We ran PBEsol on BaSrF$_{2}$I$_{2}$ in P2$_{1}$/m and found that its shortest distance between two atoms is 2.376 Å.